Simulation summary

Pt(111)-supported Ti5 cluster, lowest in energy among the flat-lying isomers
functional: r2SCAN+rVV10
remark: the program warned about an electronic state
closest Ti···Ti contact within the cluster: 2.96 angstrom
shortest bond length to surface Pt: 2.33 angstrom
sum of the Bader charges of the cluster atoms: 5.29 e
sum of the Hirshfeld spin moments of the cluster atoms: 0.3 Bohr magnetons
cluster–support adhesion energy, E_adh (gas-phase cluster fixed in the adsorbed geometry as reference, positive for binding): 22.30 eV